Task: estimate the rev-vdW-DF2 result for SiH4 on Si-terminated tetragonal MoSi2(112) with 8.1 preadsorbed Cl atoms per nm² (1.24 nm² cell) (remark: this method missed its lab check on clean surfaces; the surface itself rearranges; the layer has a lower arrangement that the search missed; may include a further rebuilding of the surface).
Answer: adsorption energy (negative if bound) -0.25 eV and change in adsorption energy from the clean surface (positive if weaker) -0.02 eV

Task: estimate the r2SCAN+rVV10//rev-vdW-DF2 result for H2 adsorbed on the Al-terminated (001) face of θ-CuAl2 after iodine preadsorption to 6.8 atoms per nm² (1.46 nm² cell) (remark: the same calculation in rev-vdW-DF2 missed its lab check on clean surfaces).
Answer: adsorption energy (negative if bound) -0.05 eV and change in adsorption energy from the clean surface (positive if weaker) 0.00 eV

Task: estimate the rev-vdW-DF2//r2SCAN+rVV10 result for SF6 adsorbed on GaN(0001), with NH2 on three in four of the top Ga atoms and NH3 on the rest (coverage 0.95 per nm², intact) (remark: not checked against measurements; the slab has an unscreened polarization field).
Answer: adsorption energy (negative if bound) -0.17 eV

Q: What does rev-vdW-DF2 give for SiH2I2 adsorbed on Si-terminated PtSi(011) (axes b < a < c) precovered with 4.4 PF3 per nm² (1.58 nm² cell) (remark: this method missed its lab check on clean surfaces; the layer has a lower arrangement that the search missed; the search may have missed a lower arrangement of the layer)?
A: The adsorption energy (negative if bound) is -0.50 eV.

Task: estimate the r2SCAN+rVV10 result for PH3 on hydroxylated α-Al2O3(0001) (5.1 terminal OH, 5.1 bridging OH per nm²) (coverage 0.73 per nm², intact) (remark: not checked against measurements).
Answer: adsorption energy (negative if bound) -0.42 eV

Q: What does r2SCAN+rVV10//rev-vdW-DF2 give for AlI3/D0_23-ZrAl3(110) (Al-terminated) (remark: the same calculation in rev-vdW-DF2 missed its lab check; some starts fell apart, so it may be short-lived)?
A: The adsorption energy (negative if bound) is -2.60 eV and the formation energy (against Al(s), HI(g) and H2(g)) is -5.44 eV.

Q: What does RPBE-D3//r2SCAN+rVV10 give for MoCl5 adsorbed on bare β-Ga2O3(010) (coverage 0.73 per nm², intact) (remark: not checked against measurements; partly dissociated, with a bond stretched by over 18%; the gap nearly closes, so it's sensitive to the cell and method; the surface is metastable, as it has a lower form; at best metastable, as a reacted form is lower in r2SCAN+rVV10; a bond of the surface opens)?
A: The adsorption energy (negative if bound) is -3.29 eV.

Task: estimate the RPBE-D3//r2SCAN+rVV10 result for adsorbed N2 on clean InP(110) (coverage 0.68 per nm², intact) (remark: the same calculation in r2SCAN+rVV10 missed its lab check).
Answer: adsorption energy (negative if bound) -0.12 eV

Task: estimate the r2SCAN+rVV10 result for AlMe2(OiPr) adsorbed on a free monolayer of WSe2 (coverage 0.66 per nm², intact) (remark: not checked against measurements; counts from the monomer, though the vapour can be largely dimers).
Answer: adsorption energy (negative if bound) -0.67 eV

Task: estimate the rev-vdW-DF2 result for RuF5* on F-precovered Ru(0001), 11.8 F nm⁻² (1.02 nm² cell) (remark: this method missed its lab check on clean surfaces; an adsorbed state may be short-lived).
Answer: adsorption energy (negative if bound) -0.32 eV and change in adsorption energy from the clean surface (positive if weaker) 4.11 eV

Task: estimate the rev-vdW-DF2//r2SCAN+rVV10 result for SiMe3(NHSiMe3) adsorbed on Si(110), with one H on each top Si atom (coverage 0.80 per nm², intact) (remark: not checked against measurements).
Answer: adsorption energy (negative if bound) -0.46 eV

Q: What does rev-vdW-DF2 give for SiH3Cl adsorbed on the Si-terminated Mo3Si(110) surface pre-covered by 17.0 O nm⁻² (1.35 nm² cell) (remark: this method missed its lab check on clean surfaces; the surface itself rearranges; the layer rearranges into a lower form than its reference; it may split as it lands; the search may have missed a lower arrangement of the layer; may include a further rebuilding of the surface)?
A: The adsorption energy (negative if bound) is -0.34 eV.